Computed values

the HZO(010) surface [P2$_1$/m, No. 11] (3.6 Å thick film) was studied in DFT-LDA, where its theoretical lowest direct bandgap equals 3.534 eV.